When InSbNAs (#160) is calculated with GGA-PBEsol, the volume is 21.9 Å³/atom.
We ran GGA-PBEsol on VSn (#65) and found that its volume is 19.3 Å³/atom.